DFT results

orthorhombic NaBF₄ by LDA (remark: doubtful) -> harmonic mean of the directional hole effective masses 4.629 mₑ
Ca₂PdO₂Cl₂ (I4/mmm) by PBEsol -> E_form -2.0 eV per atom
LiOH (P4/nmm), biaxial ε∥ = -2%, (001) plane by r²SCAN+D3(BJ) -> unit-cell parameter a 3.406 angstrom, lattice constant c 4.158 angstrom, crystallographic density Dx 1.649 g/cc, mean distance to the closest neighbouring atom 1.280 angstrom, shortest Li nearest-neighbour distance 1.916 angstrom, longest Li–neighbour distance in the first coordination sphere 1.916 angstrom [experiment: unstrained LiOH (P4/nmm): a = 3.553, c = 4.348 Å, density 1.4 g/cm³]
ordered Mg₀.₅Zn₀.₅Se (R-3m) by r2SCAN -> me* 0.24 mₑ
KLiTa2O6 (Amm2) by r2SCAN -> calculated lowest direct band-gap energy E_dir 3.253 eV
buetschliite (K₂CaC₂O₆) by HSE06 -> calculated electronic band gap 6.3 eV
HfZrGe2O8 (I-4), -0.8% biaxial strain in the (001) plane by PBE -> unit-cell parameter a 4.873 angstrom, lattice constant c 10.72 angstrom, crystallographic density Dx 7.082 g/cc, mean distance to the closest neighbouring atom 1.855 angstrom, shortest Hf nearest-neighbour distance 2.130 angstrom, longest Hf–neighbour distance in the first coordination sphere 2.284 angstrom
Pb₃Ti₂O₇ (I4/mmm) by PBEsol -> me* 0.66 mₑ